{"compound": "Pd₆GaGe", "space_group": "I4̄2m", "method": "DFT-r2SCAN", "reflectivity at 450 nm [%]": 55, "reflectivity at 550 nm [%]": 61, "reflectivity at 633 nm [%]": 61, "reflectivity at 650 nm [%]": 62}
{"compound": "HfFe₄Zn", "space_group": "F4̄3m", "method": "DFT-r2SCAN", "reflectivity at 450 nm [%]": 48, "reflectivity at 550 nm [%]": 58, "reflectivity at 633 nm [%]": 53, "reflectivity at 650 nm [%]": 55}
{"compound": "ScAg₃Zn₄", "space_group": "P4/mmm", "method": "DFT-r2SCAN", "reflectivity at 450 nm [%]": 52, "reflectivity at 550 nm [%]": 51, "reflectivity at 633 nm [%]": 55, "reflectivity at 650 nm [%]": 56}
{"compound": "La₆SbAs₂S₃", "space_group": "C2/m", "method": "r2SCAN+rVV10", "reflectivity at 450 nm [%]": 29, "reflectivity at 550 nm [%]": 27, "reflectivity at 633 nm [%]": 22, "reflectivity at 650 nm [%]": 21}
{"compound": "Ca₃PdN", "space_group": "Pm3̄m", "method": "DFT-r2SCAN", "reflectivity at 450 nm [%]": 37, "reflectivity at 550 nm [%]": 39, "reflectivity at 633 nm [%]": 37, "reflectivity at 650 nm [%]": 35}
{"compound": "Ca2AgSb", "space_group": "Fm-3m", "method": "r2SCAN+rVV10", "reflectivity at 450 nm [%]": 46, "reflectivity at 550 nm [%]": 36, "reflectivity at 633 nm [%]": 39, "reflectivity at 650 nm [%]": 40}
{"compound": "Ca₂Au₇Ga", "space_group": "P4̄m2", "method": "DFT-r2SCAN", "reflectivity at 450 nm [%]": 44, "reflectivity at 550 nm [%]": 60, "reflectivity at 633 nm [%]": 67, "reflectivity at 650 nm [%]": 67}
{"compound": "Ti₂FeRh", "space_group": "Fm3̄m", "method": "DFT-r2SCAN", "reflectivity at 450 nm [%]": 49, "reflectivity at 550 nm [%]": 57, "reflectivity at 633 nm [%]": 58, "reflectivity at 650 nm [%]": 59}
{"compound": "BaAg₂SbTe₄", "space_group": "I222", "method": "r2SCAN+rVV10", "reflectivity at 450 nm [%]": 35, "reflectivity at 550 nm [%]": 33, "reflectivity at 633 nm [%]": 35, "reflectivity at 650 nm [%]": 35}
{"compound": "ReOBr₄", "space_group": "I4/m", "method": "r2SCAN+rVV10", "reflectivity at 450 nm [%]": 28, "reflectivity at 550 nm [%]": 47, "reflectivity at 633 nm [%]": 46, "reflectivity at 650 nm [%]": 45}
{"compound": "C20H20F6PS12", "space_group": "P1", "method": "r2SCAN+rVV10", "reflectivity at 450 nm [%]": 15, "reflectivity at 550 nm [%]": 13, "reflectivity at 633 nm [%]": 10, "reflectivity at 650 nm [%]": 10}
{"compound": "Ir₂Cu", "space_group": "P3̄m1", "method": "DFT-r2SCAN", "reflectivity at 450 nm [%]": 68, "reflectivity at 550 nm [%]": 69, "reflectivity at 633 nm [%]": 73, "reflectivity at 650 nm [%]": 74}
{"compound": "Au₃Cd", "space_group": "I4/mmm", "method": "DFT-r2SCAN", "reflectivity at 450 nm [%]": 54, "reflectivity at 550 nm [%]": 69, "reflectivity at 633 nm [%]": 84, "reflectivity at 650 nm [%]": 87}
{"compound": "TiMnFeGa", "space_group": "F4̄3m", "method": "DFT-r2SCAN", "reflectivity at 450 nm [%]": 46, "reflectivity at 550 nm [%]": 45, "reflectivity at 633 nm [%]": 53, "reflectivity at 650 nm [%]": 52}
{"compound": "Ni₉ZnSi₂", "space_group": "P4/mmm", "method": "DFT-r2SCAN", "reflectivity at 450 nm [%]": 63, "reflectivity at 550 nm [%]": 67, "reflectivity at 633 nm [%]": 68, "reflectivity at 650 nm [%]": 68}
{"compound": "Sc4Se3S", "space_group": "Cmmm", "method": "DFT-r2SCAN", "reflectivity at 450 nm [%]": 9, "reflectivity at 550 nm [%]": 50, "reflectivity at 633 nm [%]": 60, "reflectivity at 650 nm [%]": 61}